{"compound": "Σ11 (113)[11̄0] symmetric tilt grain boundary of CaF2-structured CoSi₂ with substitutional Ag on Si sites", "system": "areal solute density 1.07 atoms/nm²", "method": "r2SCAN", "remark": "not checked against measurements", "segregation energy from the same sort of site in bulk CoSi2 (negative if bound) (most stable site) [eV]": -1.53}